* In-Ga-Zn oxide (amorphous, 1:1:4 metal atomic ratio), Ga atom (bonded to 4 O; 3.70 Å from the defect) at an O vacancy holding one H (charge +1; as H on metal; the missing O was bonded to 1 In, 1 Ga and 1 Zn; nearest metals In at 1.8 Å, Zn at 2.5 Å, Ga at 2.6 Å, In at 3.2 Å and Zn at 3.4 Å): r2SCAN (remark: not checked against measurements; a learned potential made the glass; without the cell's charged background, about 0.2 eV higher per unit of positive charge; with the core hole its sign may differ) ΔE_B(Ga 1s, initial state) with respect to the pristine-film Ga average 0.38 eV, initial-state Ga 1s core-level binding energy shift relative to the same atom in the defect-free structure -0.02 eV
* short-circuited TiN(111)/Pca2_1-Hf0.5Zr0.5O2(001)/TiN(111) heterostructure with each electrode terminated by its Ti plane, 8 cation planes thick, ordered alloy, rock-salt TiN strained to fit the film, abrupt single-domain model, polarization counted from cubic fluorite, with 1/6 O removed for each outermost cation at its top interface, polarized away from the top interface: PBEsol with a finer k-mesh on r²SCAN+rVV10 geometries (remark: the same calculation in HSE06 missed its lab check; the film became distorted at an interface) electron Schottky barrier height with polarization pointing away from the interface 0.68 eV, conduction-band offset from the electrode Fermi level (P toward the interface) 0.43 eV, p-type Schottky barrier with polarisation pointing away from the interface 3.33 eV, depth of the valence-band maximum below the electrode Fermi level (P toward the interface) 3.57 eV
* orthorhombic ZrPbO3, Au atom occupying a Zr lattice site: r2SCAN gold Bader net charge at a total defect charge of +1 1.72 e, gold Bader net charge at a total defect charge of -1 1.21 e, gold Bader net charge at a total defect charge of -3 0.43 e
* gas-phase reaction ZrCl3(OEt) → ZrCl2(OEt) + Cl: r²SCAN-D4//PBE0-D3(BJ) (remark: not checked against measurements) ΔH_diss(298 K) of the bond 489.5 kJ mol⁻¹
* gaseous [In(NH2)3]2: PBE0-D3(BJ) total dipole moment 0.03 D, E(HOMO) -6.52 eV, calculated HOMO-LUMO separation 5.45 eV, E_ZPVE 402.0 kJ mol⁻¹, absolute entropy at 298 K (standard state) 535 J/(mol K), harmonic wavenumber of the strongest infrared band 516 cm-1
* α-cristobalite SiO2(101) with 4.9 single silanols per nm², reaction O-SiMe3* + O → O-SiMe2(CH2)* + OH (hydrogen abstraction by a radical; following O-H* + SiMe3(NMe2) → O-SiMe3* + HNMe2; the grafted Si is bonded to one O of the surface), 1.63 nm² cell: rev-vdW-DF2//r²SCAN+rVV10 (remark: not checked against measurements; its electronic state is in doubt) reaction energy from separated reactants to adsorbed products, before desorption -0.32 eV, product desorption energy 0.18 eV
* h-BN-like GaN with 18.8% Hf and 6.25% compensating vacancies on the cation sublattice, constrained to be planar, stress-free, one quasi-random Ga36Hf9N48 cell: HSE06 on r²SCAN+rVV10 geometries (remark: not checked against measurements) valence-band maximum relative to that of the wurtzite phase, aligned at the anions -0.59 eV, ΔE_c relative to wurtzite (anion-aligned) -0.05 eV
* the gas-phase reaction CH3CH2OH + SiCl(OSiH3)3 → HCl + Si(OSiH3)3(OCH2CH3), second reactant: a molecular model of a chloride; surface modeled: silica: transition-state theory with Eckart tunneling on r²SCAN-D4//ωB97X-D3(BJ) (remark: not checked against measurements) log10 k at 100 °C (high-pressure limit, k in cm³ molecule⁻¹ s⁻¹) -24.0, log10 k at 200 °C (high-pressure limit, k in cm³ molecule⁻¹ s⁻¹) -22.5, log10 k at 300 °C (high-pressure limit, k in cm³ molecule⁻¹ s⁻¹) -21.4, log10 k at 400 °C (high-pressure limit, k in cm³ molecule⁻¹ s⁻¹) -20.6
* fcc Ag, r2SCAN structure: r²SCAN with spin–orbit coupling + Boltzmann transport with a constant mean free path (remark: the same calculation in r2SCAN missed its lab check) ordinary R_H (295 K, B → 0) -0.710 ×10⁻¹⁰ m³/C
* wurtzite GaN:Sc with 50% cation substitution and Sc columns running along the c axis, stress-free, Ga24Sc24N48 cell: PBEsol (remark: not checked against measurements) ε_⊥^S (static, E ⊥ c) 11.77, clamped static relative permittivity along the c axis 15.26
* gaseous MoCl5(AsH3)⁻, triplet, anion of: (arsine)pentachloromolybdenum: B2GP-PLYP-D3(BJ)//ωB97X-D3(BJ) (remark: the singlet is spin-contaminated, so the true gap is probably about twice this) triplet-to-singlet electronic energy change 0.36 eV
* monoclinic HfO2 (P21/c), Sn on Hf's site next to a vacancy of O, on the O site with 3 Hf neighbours at a mean 2.08 Å, net spin 0 μB at charge +2 and 1 μB at charge +1, in a metastable form at charge +2: DD-r²SCAN (remark: one charge is never the lowest (negative U); from an extrapolated curve; such barriers missed their lab check, and real ones can be far lower) classical barrier for electron capture at charge state +2 (configuration-coordinate diagram) 0.47 eV
* a-GaZnO (Ga:Zn = 1:2), O atom (bonded to 1 Ga and 2 Zn at 1.78 to 1.93 Å), defect-free, quenched sample 2: HSE06 on r²SCAN geometries (remark: such values missed their lab check; a learned potential made the glass) C_Q(¹⁷O) 5.31 MHz
* isolated Ge⁰–As⁰ atom pair, lowest electronic state found, spin-unrestricted: scalar-relativistic r²SCAN ⟨S^2⟩ at 0.25 Å separation 0.75, ⟨S^2⟩ at 0.3 Å separation 0.75, ⟨S^2⟩ at 0.35 Å separation 0.75, ⟨S^2⟩ at 0.4 Å separation 0.75, ⟨S^2⟩ at 0.45 Å separation 3.76, ⟨S^2⟩ at 0.5 Å separation 0.75
* MeSO3H adsorbed on amorphous Si3N4 with 4.3 NH2 and 4.3 NH per nm², coverage 0.86 per nm², reacted: split into CH3SO3 (on Si) and H (on N), 1 O-H bond opened: RPBE-D3//r²SCAN+rVV10 (remark: not checked against measurements; one small patch, and a learned potential made the glass; the surface is metastable, as it has a lower form; other products may be lower) adsorption energy of the reacted state relative to the gas-phase molecule (negative if exothermic) -2.00 eV
* Si(100)-(2×1), with one F on each dimer atom, etch step (*Si)2(*SiF)Si• + XeF2(g) → (*Si)2(*SiF)SiF + XeF(g) (the dangling bond taking F from XeF2), 1.18 nm² cell: HSE06-D3(BJ)//r²SCAN+rVV10 with a CCSD(T) cluster correction (remark: not checked against measurements) energy of adsorption before reaction (negative = favourable) -0.53 eV, ΔE (separated reactants → separated products) -3.14 eV, reaction energy from separated reactants to adsorbed products -3.27 eV, desorption energy of the gas-phase product 0.12 eV
* Ni/W(110) (single adatom): RPBE (remark: the same calculation in r2SCAN+rVV10 missed its lab check on metal adatoms) adsorption energy relative to the free atom (negative = bound) -4.354 eV
* gas-phase dissociative ionization e⁻ + Ir(acac)(cod) → Ir(acac)⁺ + cod + 2 e⁻, acac: acetylacetonato, cod: 1,5-cyclooctadiene: PBE0-D3(BJ)//ωB97X-D3(BJ) (remark: not checked against measurements) minimum energy thermochemically required for the reaction at 0 K 11.99 eV
* AlN (wurtzite), Mg content 8.33% and Zr content 8.33% of cation sites, (0001) film at +3% biaxial strain, one quasi-random Al40Mg4Zr4N48 cell, single domain: r2SCAN (remark: the same calculation in r2SCAN+rVV10 missed its lab check) piezoelectric charge constant d33,f of a clamped film, perpendicular to the film plane 12.29 pm/V
* hydrogenated amorphous silicon carbonitride (SiCN:H) with 39% H (modelled as Si36N22C28H54), reaction Si-CH3 + HCl → Si-Cl + CH4 of one molecule with one Si-CH3 bond, at one 1.87 Å bond picked for a low transition state and for a low product, with the attacked Si bonded to 2 N and 2 C, and the leaving C to 3 H and 1 Si at angles of 110°, 111° and 113° to the bond: r²SCAN on r²SCAN+rVV10 geometries (remark: not checked against measurements; the glass is a bond-switching model) ΔE(free molecule + empty glass → pre-reaction complex) 0.36 eV
* InGaZnO4 in a low-density amorphous state at 4.75 g/cm³, O atom (bonded to 1 In and 3 Zn; 3.71 Å from the defect) at interstitial H (charge +1; as a hydroxyl; nearest metals In at 2.6 Å, In at 2.6 Å, Zn at 2.8 Å, In at 2.8 Å and Zn at 3.0 Å): r2SCAN (remark: such values missed their lab check; a learned potential made the glass) C_Q(¹⁷O) 2.92 MHz, electric field gradient asymmetry parameter 0.33
* dissociative electron ionisation of an isolated ZrCl(OH) molecule giving neutral Zr(OH), Cl⁺ and 2 outgoing electrons: CCSD(T)//ωB97X-D3(BJ) (remark: not checked against measurements; a ground state's spin is unsure) minimum energy thermochemically required for the reaction at 0 K 17.93 eV
* a-InGaO (In:Ga = 1:1), In atom (neighbours O at 2.07, 2.10, 2.15, 2.21 and 2.21 Å; nearest metal Ga at 3.15 Å; 2.45 Å from the defect) at an O vacancy (charge +1; the missing O was bonded to 3 In and 1 Ga; nearest metals Ga at 2.1 Å, In at 2.1 Å, In at 2.3 Å, In at 2.5 Å and Ga at 3.3 Å): r2SCAN (remark: a learned potential made the glass; this form is never the stable one in HSE06) s-orbital spin population in the atom's PAW sphere 0.007 electrons, p-projected spin density integrated over the atomic PAW sphere 0.001 electrons, atomic d spin population ρ_d within the PAW radius 0.001 electrons
* Ga2O3 in the amorphous state, Ga atom (bonded to 4 O; 3.58 Å from the defect) at interstitial H (charge +1; as a hydroxyl; nearest metals Ga at 2.4 Å, Ga at 2.5 Å, Ga at 2.6 Å, Ga at 2.7 Å and Ga at 3.2 Å): r2SCAN (remark: such values missed their lab check; a learned potential made the glass; the sign means little, as η is near 1) C_Q(⁷¹Ga) -16.9 MHz, electric field gradient asymmetry parameter 0.98
* gaseous SiH3(nPr), name: propylsilane: ωB97X-D3(BJ) q_Hirshfeld(Si) 0.30 e, net Hirshfeld charge on each monatomic H ligand of the central Si -0.08 e, Hirshfeld charge on the propyl ligand -0.05 e
* zinc-blende AlAs (F-43m), Nb atom occupying an Al lattice site: DD-RSH-CAM (remark: a charge may not be stable) most positive stable charge state 2 e
* CH2CHCH* + O* → CHCHCH* + OH* step on the (110) surface of Mo: harmonic transition-state theory on RPBE//rev-vdW-DF2 log10 of the forward reaction rate per site in s⁻¹ at unit coverages and 200 °C -0.9, log10 of the forward reaction rate per site in s⁻¹ at unit coverages and 300 °C 1.6, log10 of the forward reaction rate per site in s⁻¹ at unit coverages and 400 °C 3.3, common logarithm of the rate constant of the back reaction in s⁻¹ per site, at 300 °C and unit coverages 7.5
* unsaturated Si bond on an Si atom bonded to one Ge, one O and one Si near the interface of HfO2/SiO2 on Si0.75Ge0.25(001) with the in-plane lattice constant of Si, 0.6 Å into the Si0.75Ge0.25 from interface 1, the upper (001) face of Si0.75Ge0.25 against SiO2, total charge 0, reaction: Si• + NH3 → Si-NH2 + H: HISS (remark: one path at one site in one model; the bonds that change differ from those named; the released atom ends up bonded, not free; the products have a lower arrangement; not checked against measurements) energy change from the isolated neutral dangling bond and gaseous NH3 to the final state 0.31 eV
* TiTaN2 (I41/amd), Ru on Ta's site, an ordered alloy: r2SCAN Bader charge on Ru 0.19 e, atomic magnetic moment of ruthenium 0.0 Bohr magnetons, relaxation volume 4.7 Å³, shortest Ru-N interatomic distance 1.95 Å, shortest Ru-Ti interatomic distance 2.49 Å
* elementary step C2H6* → C2H5* + H* at the Co/Si-terminated (110) surface of CoSi2: harmonic transition-state theory on RPBE//rev-vdW-DF2 (remark: the reactant is unbound in this method, so this means little) log10 of the forward rate constant in s⁻¹ at 200 °C 0.4, log10 of the forward rate constant in s⁻¹ at 300 °C 2.3, log10 of the forward rate constant in s⁻¹ at 400 °C 3.7
* wurtzite ZnO, P atom occupying an O lattice site, charge 0, spin 1/2, about C1 symmetry, nucleus: O with 4 Zn at 1.97 to 1.98 Å, 3.22 Å from the atom with the most spin: DD-PBE0 on HSE06 geometries isotropic ¹⁷O HFCC -24.6 MHz, b(¹⁷O) in A∥ = a + 2b -9.87 MHz, C_Q(¹⁷O) -0.75 MHz, integrated spin magnetization in the atom's Voronoi volume 0.062 electrons
* surface-bound B atom on Si-terminated TaSi2(10-12): r²SCAN+rVV10//rev-vdW-DF2 (remark: the same calculation in rev-vdW-DF2 missed its lab check) formation energy w.r.t. BH3(g) + H2(g) -0.97 eV